Computed values

missing C atom near the SiO2/4H-SiC(1-100) interface, 4-fold Si-coordinated site in 4H-SiC, 1.2 Å away from interface 2 | TASK (remark: one site in one model; a metastable level in HSE06; the same calculation in HSE06 missed its lab check) | transition level above valence band of 4H-SiC (+1/0): 1.06 eV | transition level above valence band of 4H-SiC (0/-1): 2.68 eV
missing Si atom near the Al2O3/4H-SiC(0001) interface, distance 5.9 Å into the 4H-SiC layer from interface 1, 4H-SiC Si-face (0001) / Al2O3, site with 4 bonds to C | TASK (remark: one site in one model; the same calculation in HSE06 missed its lab check) | transition level above valence band of 4H-SiC (-1/-2): 2.00 eV | transition level above valence band of 4H-SiC (-2/-3): 2.34 eV | transition level above valence band of 4H-SiC (-3/-4): 2.84 eV